{"formula": "Pb3CdSTe3", "sg": "R3m, No. 160", "xc": "PBEsol", "mean electron effective mass [electron masses]": 0.15}
{"formula": "Mg2Cd4TeSSe4", "sg": "C2/m", "case": "-0.75% biaxial strain in the (001) plane", "xc": "LC-ωPBE", "remark": "doubtful", "calculated smallest direct gap [eV]": 4.825}
{"formula": "ZrGeS2Se2", "sg": "P-3m1, No. 164", "xc": "rVV10", "formation energy [eV per atom]": -0.9}
{"formula": "Cu2B2S3Se", "sg": "C2", "case": "+2% biaxial strain in the (001) plane", "xc": "DD-RSH-CAM", "calculated band gap [eV]": 3.0}
{"formula": "TiHfNiAu", "sg": "P4mm, No. 99", "case": "in the TiTaNiAu lattice", "xc": "LAK", "calculated band gap [eV]": 0.0}
{"formula": "Ta2MoW3", "sg": "Cmmm, No. 65", "xc": "PBEsol", "volume [Å³ per atom]": 16}
{"formula": "L12 MnNi3", "sg": "Pm-3m, No. 221", "xc": "LDA", "remark": "without LO-TO splitting", "highest zone-center phonon frequency [cm⁻¹]": 307}
{"formula": "KAg2SbSe3S", "sg": "Cm", "xc": "PBEsol", "mean distance from the Ag site to its 4 nearest neighbours [Å]": 2.630}
{"formula": "SrCaRh2Ge2", "sg": "P4mm, No. 99", "xc": "PBEsol", "remark": "without LO-TO splitting", "highest zone-center phonon frequency [cm⁻¹]": 243}
{"formula": "Fr2KYBr6", "sg": "Fm-3m, No. 225", "xc": "PBEsol", "remark": "doubtful", "hole mass (harmonic mean over directions) [m_e]": 1.705}
{"formula": "TaCu3", "sg": "Pm-3m, No. 221", "case": "in the VCu3 lattice", "xc": "EV93", "density of states within about 0.2 eV of the Fermi level [states/eV per atom]": 1.393, "mean Fermi velocity [10⁵ m/s]": 2.440}
{"formula": "MgZn3Se2Te2", "sg": "P3m1, No. 156", "case": "under 6 GPa", "xc": "PBEsol+U+D3(BJ)+SOC", "remark": "without LO-TO splitting", "highest zone-center phonon frequency [cm⁻¹]": 364}
{"formula": "CdZn4S4Te", "sg": "R3m, No. 160", "xc": "Stillinger-Weber (force field)", "lowest optical phonon at the zone centre (negative if imaginary) [cm⁻¹]": 45.07}
{"formula": "ZnPSe2S", "sg": "P-1, No. 2", "xc": "r2SCAN+D3(BJ)", "volume [Å³ per atom]": 22}
{"formula": "Cs2K2Mg4SbP3", "sg": "I4mm, No. 107", "xc": "PET-OMat-S (machine-learned potential)", "formation energy [eV per atom]": -0.6}
{"formula": "HfZrRu2Bi2", "sg": "P-4m2", "xc": "SCAN+rVV10", "calculated band gap [eV]": 0.0}
{"formula": "Pb3Ge2Se2Te3", "sg": "R3m, No. 160", "xc": "r2SCAN", "formation energy [eV per atom]": -0.4}
{"formula": "PdSnSb2", "sg": "Cmmm, No. 65", "xc": "PBEsol+DMFT", "calculated band gap [eV]": 0.0}
{"formula": "CoIrGe2", "sg": "Pmn21", "xc": "HSE06", "remark": "doubtful: it relaxed to a cell whose proportions differ from the given one's by over 8%; without LO-TO splitting", "highest zone-center phonon frequency [cm⁻¹]": 319}
{"formula": "TiTaWAl", "sg": "F-43m, No. 216", "xc": "SCAN", "remark": "doubtful: the average over energy may be far from the value at the Fermi level itself, and can even change the other way", "density of states within about 0.2 eV of the Fermi level [states/eV per atom]": 0.331}
{"formula": "Ti2Ag2Cu2InAl", "sg": "P-4m2", "xc": "r2SCAN+rVV10", "density of states within about 0.2 eV of the Fermi level [states/eV per atom]": 0.478}
{"formula": "Sc2TiZn", "sg": "P4/mmm, No. 123", "xc": "PBEsol", "elastic Debye temperature [K]": 380.4}
{"formula": "KAlSi", "sg": "P-6m2, No. 187", "xc": "r2SCAN", "formation energy [eV per atom]": -0.1}
{"formula": "SnSi3S4Te4", "sg": "P1, No. 1", "xc": "r2SCAN+D3(BJ)", "hole mass (harmonic mean over directions) [m_e]": 1.417, "highest zone-centre vibration of the computed cell [cm⁻¹]": 561.3, "energy of mixing from SiSTe and SnSTe in the P21/c structure [meV/atom]": 1.826}
{"formula": "Ti3Zn", "sg": "P63/mmc, No. 194", "xc": "LDA", "remark": "doubtful: it includes the strain energy of another functional's geometry", "formation energy [eV per atom]": -0.1}
{"formula": "In2PSb", "sg": "R3m", "case": "at 3 GPa", "xc": "r2SCAN", "calculated band gap [eV]": 0.0}
{"formula": "Mg4HgS2Se3", "sg": "R3m", "xc": "optB88-vdW", "hole mass (harmonic mean over directions) [m_e]": 0.305}
{"formula": "GaAlAsSb", "sg": "Pmc21", "case": "-0.5% biaxial strain in the (100) plane", "xc": "PET-MAD-S 1.6+D3(BJ) (machine-learned potential)", "lowest optical phonon at the zone centre (negative if imaginary) [cm⁻¹]": 54.79}
{"formula": "Sc8Zr2ZnIn", "sg": "I4/mmm", "xc": "r2SCAN", "density of states within about 0.4 eV of the Fermi level [states/eV per atom]": 1.237}
{"formula": "Ta2V4C3", "sg": "P3m1, No. 156", "xc": "r2SCAN", "volume [Å³ per atom]": 12}
{"formula": "RuPdZnGa", "sg": "Pmmm", "xc": "PBEsol", "bulk modulus [GPa]": 197}
{"formula": "Ge7C", "sg": "Amm2, No. 38", "xc": "GFN1-xTB (tight binding)", "volume [Å³ per atom]": 21}